{"compound": "ferroelectric orthorhombic HfO2", "system": "vacant O site (VO), charge +1, spin 1/2, on the O site with 3 Hf at a mean 2.10 Å, about C1 symmetry, nucleus: O with 4 Hf at 2.12 to 2.29 Å, 2.12 Å from the atom with the most spin", "method": "DD-PBE0 on HSE06 geometries", "remark": "the electron may be partly the host's own", "isotropic ¹⁷O hyperfine coupling a [MHz]": -12.1, "axial ¹⁷O hyperfine coupling b (A∥ = a + 2b) [MHz]": -1.97, "quadrupole coupling eQVzz/h of ¹⁷O [MHz]": -1.15, "net spin on the atom (in its Voronoi cell) [electrons]": 0.013}
{"compound": "the gas-phase ion-pair formation e⁻ + SiH(NCO) → SiH⁺ + NCO⁻ + e⁻", "method": "r2SCAN-D4//ωB97X-D3(BJ)", "remark": "not checked against measurements", "thermochemical threshold energy at 0 K [eV]": 9.46}
{"compound": "orthorhombic Y2Ru3Ge5", "space_group": "Ibam, orthorhombic", "system": "r2SCAN structure, axes c < a < b", "method": "r2SCAN + Boltzmann transport with a constant mean free path", "remark": "not checked against measurements", "transverse orbital magnetoresistance Δρ/ρ (averaged over three axes, with field times mean free path at 100 T nm) [%]": 7.5, "transverse orbital magnetoresistance Δρ/ρ (averaged over three axes, with field times mean free path at 1000 T nm) [%]": 160, "longitudinal orbital magnetoresistance Δρ/ρ (averaged over three axes, with field times mean free path at 100 T nm) [%]": 3.3, "longitudinal orbital magnetoresistance Δρ/ρ (averaged over three axes, with field times mean free path at 1000 T nm) [%]": 30}
{"compound": "polar o-phase (Pca21) Hf0.5Zr0.5O2 (101) film with 8 layers of metal ions and vacuum on both sides", "system": "polar axis c, Hf and Zr in alternate planes, with 4 H2O taken up on each face and 1 × (H⁺ taken off on the positive face and H⁺ added on the negative face) per 37 Å² cell", "method": "PBEsol on r2SCAN+rVV10 geometries", "remark": "not checked against measurements", "surface energy (mean of both faces, relative to the crystal and free H2O at 0 K) [J/m2]": -0.59, "energy relative to the bulk monoclinic (P21/c) phase and free H2O at 0 K [meV per cation]": -114.2, "energy of the crystal that it was cut from relative to the bulk monoclinic (P21/c) phase [meV per cation]": 55.2, "energy change from the bare film (per cell, taking up H2O, negative if favorable) [eV]": -11.127}
{"compound": "amorphous Al2O3 surface with an OH density of 7.2 nm⁻²", "system": "reaction CF3COOH → O2CCF3* + H*, 1.11 nm² cell", "method": "HSE06-D3(BJ)//r2SCAN+rVV10", "remark": "not checked against measurements; one patch of a glass that a learned potential made; other bonds change too; the product is barely a minimum; the slab has a lower form", "reaction energy (from the separated reactants to the adsorbed products) [eV]": -1.24}
{"compound": "vacant O site in a stack of non-crystalline HfO2 between TaN(001) contacts with 4.8×10¹⁴ more O atoms per cm²", "system": "5.7 Å from the electrode's outer plane at interface 1, in the amorphous HfO2, at a site bonded to 3 Hf, 8.0×10¹³ per cm²", "method": "LAK", "remark": "one site in one model; only metastable here; another charge is nearly as low", "charge state at the electrode's Fermi level [e]": 0.00}
{"compound": "gas-phase dissociation Rh(hfac)(cod)⁺ → Rh(cod)⁺ + hfac", "system": "cod: 1,5-cyclooctadiene, hfac: hexafluoroacetylacetonato", "method": "ωB97M-V//ωB97X-D3(BJ)", "remark": "not checked against measurements", "dissociation energy at 0 K [eV]": 3.15}
{"compound": "Ru (0001), bare", "system": "bis(cyclopentadienyl)ruthenium adsorbed on a full inhibitor layer of 3-hexyne (bound by hexyne → C6H9* + ½ H2; 3.2 per nm²), less one molecule per cell,, 1.57 nm² cell, gas at 10 Pa", "method": "transition-state theory on rev-vdW-DF2//r2SCAN+rVV10", "remark": "not checked against measurements; with estimated vibrations", "log10 of the equilibrium fractional coverage by the intact molecule, ignoring reactions (250 °C)": -8.8}
{"compound": "the reaction Al(C2H5)(dmap)* → Al(dmap)* + C2H5* on Al-terminated θ-CuAl2(001)", "system": "dmap: 1-dimethylamino-2-propoxide", "method": "rev-vdW-DF2", "remark": "this method puts whole depositions too far uphill", "reaction energy (each species adsorbed separately) [eV]": 0.23}
{"compound": "3C-SiC (F-43m) with B on 3.7% of the Si sites (1.8×10²¹ cm⁻³)", "system": "periodic array of neutral dopants, at the undoped r2SCAN lattice, no spin-orbit coupling", "method": "LAK on r2SCAN geometries", "remark": "not checked against measurements", "Fermi level below the valence band edge [eV]": 0.201, "Fermi level below the conduction band edge [eV]": 2.299}
{"compound": "TiCl4* → TiCl3* + Cl* on the Si-terminated C54-TiSi2(111) surface", "method": "r2SCAN+rVV10//rev-vdW-DF2", "remark": "the same calculation in rev-vdW-DF2 missed its lab check", "activation barrier from the adsorbed reactant [eV]": 0.24, "energy of the transition state relative to the gas-phase reactant [eV]": -0.52}
{"compound": "electron-induced dipolar dissociation of gaseous CHF2I into F⁻ and CHFI⁺", "method": "PBE0-D3(BJ)//ωB97X-D3(BJ)", "remark": "not checked against measurements", "thermochemical threshold energy at 0 K [eV]": 9.79}
{"compound": "amorphous InGaO_x (In/Ga = 1/5)", "system": "Ga atom (bonded to 5 O; 2.54 Å from the defect) at interstitial H (charge +1; as a hydroxyl; nearest metals Ga at 2.5 Å, Ga at 2.5 Å, Ga at 2.7 Å, Ga at 2.8 Å and Ga at 3.1 Å)", "method": "HSE06 on r2SCAN geometries", "remark": "such values missed their lab check; a learned potential made the glass", "quadrupole coupling C_Q of ⁷¹Ga [MHz]": 11.0}
{"compound": "Pbcn HfO2 with Si on 3.12% of cation sites and uncompensated O vacancies on 3.12% of O sites", "system": "stress-free, one quasi-random Hf31SiO62 cell", "method": "r2SCAN+rVV10", "effective coordination number of Si": 2.0, "mean bond length of Si [Å]": 1.785, "effective coordination number of Hf": 5.7, "mean bond length of Hf [Å]": 2.076, "effective coordination number of O": 2.9, "mean bond length of O [Å]": 2.069}
{"compound": "wurtzite Zn0.67Mg0.33O doped with 8.33% Ca on the cation sites", "system": "stress-free, one quasi-random Zn28Mg16Ca4O48 cell", "method": "DFT-HSE06", "remark": "this method missed its lab check", "calculated band gap (counting any defect levels) [eV]": 3.43}
{"compound": "Ru5 cluster adsorbed on clean RuAl(110)", "system": "lowest heaped or upright form", "method": "DFT-PBEsol", "shortest Ru-Ru distance within the cluster [Å]": 2.37, "shortest distance to a surface Ru atom [Å]": 2.40, "net Bader charge on the cluster [e]": -1.68, "net Hirshfeld spin moment on the cluster [μB]": 0.0, "adhesion energy against the free cluster frozen in this shape (positive if bound) [eV]": 14.14}
{"compound": "Σ29 (423)[11-2] symmetric tilt grain boundary in CsCl-type IrAl", "method": "DFT-r2SCAN", "radius of the largest interstitial hole, to the nearest nucleus [Å]": 2.08}
{"compound": "EtNH2 adsorbed on α-cristobalite SiO2(101) with 2.4 OSiMe3 and 2.4 OH per nm²", "system": "coverage 0.61 per nm², intact", "method": "ωB97M-V//r2SCAN+rVV10", "remark": "not checked against measurements; distant slab atoms move, so it may depend on the cell's size; one of several forms of this termination", "adsorption energy (negative if bound) [eV]": -0.85}
{"compound": "amorphous InZnO_x (In/Zn = 1/2)", "system": "In atom (bonded to 5 O and 1 H; to 6 O without the defect; 1.94 Å from the defect) at interstitial H (charge -1; as H on metal; nearest metals In at 1.9 Å, In at 1.9 Å, In at 3.1 Å, Zn at 3.1 Å and Zn at 3.2 Å)", "method": "DFT-r2SCAN", "remark": "not checked against measurements; a learned potential made the glass; usually not the lowest form at this charge; without the cell's charged background, about 0.2 eV higher per unit of positive charge; with the core hole its sign may differ", "initial-state In 1s binding-energy shift (relative to its element's mean in the defect-free film) [eV]": 0.04, "initial-state In 1s binding-energy shift (relative to the same atom without the defect) [eV]": 0.01}
{"compound": "SiO2 on (001)-oriented Si (structure model 2)", "system": "Si dangling bond (backed by three Si, a model of the Pb1 centre) near the interface, 1.1 Å into the Si from interface 2, total charge -1, reaction: Si-H → H in one of that atom's back bonds", "method": "DFT-HSE06", "remark": "one path at one site in one model; the bonds that change differ from those named; this method missed its lab check", "energy of the final state relative to the neutral passivated site alone and an electron at the conduction edge of Si [eV]": 1.80}
{"compound": "TiO2 (rutile)", "system": "(101) film strained 50% of the way to the lattice of RuO2, space group P21/c, the ideal rutile cell's axes, single domain at 0 K and fixed strain", "method": "DFT (LDA)", "remark": "the same calculation in r2SCAN+rVV10 missed its lab check; functionals disagree over twofold along one direction; undoped rutile TiO2 comes out much too soft", "lowest principal static permittivity": 153, "middle principal static permittivity": 184, "highest principal static permittivity": 277}
{"compound": "alpha-CaF2", "system": "Li-on-Ca substitution (LiCa)", "method": "DFT-r2SCAN", "Bader charge of the Li atom (defect charge +1) [e]": 0.93, "Bader charge of the Li atom (defect charge 0) [e]": 0.94, "Bader charge of the Li atom (defect charge -1) [e]": 0.93}
{"compound": "CH3NCH2 surface species on an WSi2(112) slab (tetragonal, Si-terminated)", "method": "detailed balance with unit sticking on optB88-vdW//rev-vdW-DF2", "remark": "the same calculation in rev-vdW-DF2 missed its lab check on binding energies; the surface itself rearranges", "log10 of the desorption rate constant in s⁻¹ (200 °C)": -0.4, "log10 of the desorption rate constant in s⁻¹ (300 °C)": 2.8, "log10 of the desorption rate constant in s⁻¹ (400 °C)": 5.0}
{"compound": "a-InGaZnO4 (low density, 5.24 g/cc)", "system": "O atom (bonded to 1 In, 1 Ga and 1 Zn; 2.90 Å from the defect) at an O vacancy holding two H (charge +2; as one H on metal and a hydroxyl; the missing O was bonded to 2 In and 2 Zn; nearest metals In at 2.0 Å, In at 2.2 Å, Zn at 2.2 Å, Zn at 2.3 Å and Ga at 3.4 Å)", "method": "HSE06 on r2SCAN geometries", "remark": "such values missed their lab check; a learned potential made the glass", "quadrupole coupling C_Q of ¹⁷O [MHz]": 5.77}